| Compound | Space group | Functional | Volume-specific absorption cross-section σ_abs/V of a small sphere in H₂O (400–700 nm) [μm²/μm³] | Volume-specific absorption cross-section σ_abs/V of a small sphere in H₂O (700–1350 nm) [μm²/μm³] |
|---|---|---|---|---|
| tetragonal InCoY2 | P4/mmm | DFT (r2SCAN) | 12 | 6.5 |